{"formula": "bare W(110)", "case": "reaction ZrCp(NMe2)3 → C11H22N3Zr* + H* (by C-H scission; ZrCp(NMe2)3 = (cyclopentadienyl)tris(dimethylamido)zirconium) at a full inhibitor layer of aniline (bound by aniline → C6H6N* + ½ H2; 2.0 per nm²), less one molecule per cell,, 1.48 nm² cell", "xc": "r²SCAN+rVV10", "C–H distance of the forming or breaking bond in the activated complex [Å]": 1.39, "H–W distance of the forming or breaking bond in the activated complex [Å]": 1.82, "C–W distance of the forming or breaking bond in the activated complex [Å]": 2.41}
{"formula": "c-C(CH2CH3)CH2CH2CH2CH2CH2/Mo(111)", "xc": "rev-vdW-DF2", "shortest interfacial C–Mo bond, adsorbate C to surface Mo [Å]": 2.24, "shortest interfacial H–Mo bond, adsorbate H to surface Mo [Å]": 1.99, "maximum C–C bond distance in the adsorbate [Å]": 1.53, "carbon–hydrogen bond length in the adsorbate [Å]": 1.17}
{"formula": "uncovered Ir(111) surface", "case": "reaction SiH4 → SiH3* + H* (dissociative adsorption), 1.02 nm² cell", "xc": "r²SCAN+rVV10", "remark": "this method missed its lab check on barriers; no saddle was found", "E_a (relative to the path's starting point) [eV]": 0.00}
{"formula": "the second transition state in the aqueous cleavage of the Si-O bond of Si(NH2)2(OH)-OSiH3 (a cluster model of silicon oxynitride) by F⁻", "case": "3 further explicit waters, etchant at 1 mol/L, associative path; at this point: Si-O breaks", "xc": "B3LYP-D4/C-PCM", "distance between the central Si and the leaving O [Å]": 2.693, "unsigned wavenumber of the imaginary mode [cm^-1]": 69}
{"formula": "amorphous In-Ga-Zn oxide (In:Ga:Zn = 1:1:2)", "case": "Ga atom (with a share of the trapped electrons; neighbours O at 1.88, 1.92 and 1.92 Å; nearest metal Ga at 2.56 Å; 1.55 Å from the defect) at an O vacancy (charge 0; the missing O was bonded to 1 In and 2 Ga; nearest metals Ga at 1.5 Å, Ga at 1.6 Å, In at 2.3 Å, Zn at 3.1 Å and Ga at 3.4 Å)", "xc": "r²SCAN ΔSCF", "remark": "not checked against measurements; a learned potential made the glass", "Ga 2p BE shift vs. mean Ga BE of the defect-free film [eV]": 0.00}
{"formula": "amorphous Ta2O5 with 4.7 OH per nm²", "case": "reaction C6H6N* + H2 → aniline + H* at a full inhibitor layer of aniline (bound by aniline + OH* → C6H6N* + H2O; 3.9 per nm²), 1.27 nm² cell", "xc": "rev-vdW-DF2//r²SCAN+rVV10", "remark": "r2SCAN+rVV10 missed its lab check on layers' densities and losses; one patch of a glass that a learned potential made; the slab has a lower form", "energy barrier with respect to the adsorbed state [eV]": 1.23, "energy of the transition state with respect to the separated reactants [eV]": 1.19, "E(adsorbed products) − E(separated reactants) [eV]": 0.82, "reaction energy including product desorption, relative to the separated reactants [eV]": 1.39, "ΔE_des (gaseous product) [eV]": 0.58}
{"formula": "reaction Ti(HN(CH3)2)Cp(NH)* → TiCp(NH)* + HN(CH3)2* on N/Ti-terminated TiN(100)", "xc": "RPBE//rev-vdW-DF2", "remark": "no saddle, as the path falls straight to the products", "E_a along the proposed path (from the adsorbed reactant) [eV]": 0.12}
{"formula": "gaseous NbHCl4", "xc": "PBE0-D3(BJ)", "d(Nb-H), centre to ligand [Å]": 1.706, "shortest Nb-Cl distance, centre to ligand [Å]": 2.258, "longest Nb–Cl distance from central atom to ligand [Å]": 2.289, "IAO atomic charge at the Nb center [e]": 1.17, "Bader partial charge on the Nb centre [e]": 2.28}
{"formula": "amorphous mixed oxide of indium, gallium and zinc in the atomic proportions 1:2:1", "case": "H atom (of a hydroxyl; nearest O at 0.966 and 2.55 Å; its O has Zn at 1.99 Å (which has 4 O), Zn at 2.02 Å (4 O), Zn at 2.14 Å (4 O)) at interstitial H (charge -1; as a hydroxyl; nearest metals Zn at 2.5 Å, Zn at 2.5 Å, Zn at 2.5 Å, Ga at 3.2 Å and Ga at 3.2 Å)", "xc": "r2SCAN meta-GGA", "remark": "such values missed their lab check, which had only other elements; a learned potential made the glass; metals trap two of the electrons, and in HSE06 such forms are almost never as stable as charge +1; includes a lasting rearrangement of the glass", "²H NMR quadrupolar coupling parameter C_Q [MHz]": 0.301, "asymmetry parameter of the nuclear quadrupole interaction": 0.02}
{"formula": "gas-phase reaction Ir(acac)(cod) → Ir(acac) + cod", "case": "acac: acetylacetonato, cod: 1,5-cyclooctadiene", "xc": "a collision-limit estimate on CCSD(T)//PBE0-D3(BJ)", "remark": "not checked against measurements", "log10 of an upper bound on the high-pressure rate constant in s⁻¹ at 200 °C": -33.8, "log10 of an upper bound on the high-pressure rate constant in s⁻¹ at 300 °C": -24.3, "log10 of an upper bound on the high-pressure rate constant in s⁻¹ at 400 °C": -17.6}
{"formula": "second intermediate in the aqueous cleavage of the Ge-S bond of Ge(OH)3-SGeH3 (a cluster model of sulfur-passivated germanium) by HF with H3O⁺", "case": "3 further explicit waters, etchant at 1 mol/L, its parts already together, associative path; at this point: adduct", "xc": "B3LYP-D4/C-PCM", "distance between the central Ge and the leaving S [Å]": 2.596, "Ge–F bond distance (new bond) [Å]": 1.815, "angle between the newly bound group and the leaving group at the reaction center [°]": 176}
{"formula": "amorphous In2O3", "case": "O atom (bonded to 3 In; 1.42 Å from the defect) at interstitial H (charge +1; as a hydroxyl; nearest metals In at 2.5 Å, In at 2.6 Å, In at 2.7 Å, In at 2.7 Å and In at 2.7 Å)", "xc": "HSE06 on r²SCAN geometries", "remark": "such values missed their lab check; a learned potential made the glass", "C_Q (e²qQ/h) of ¹⁷O [MHz]": 3.33}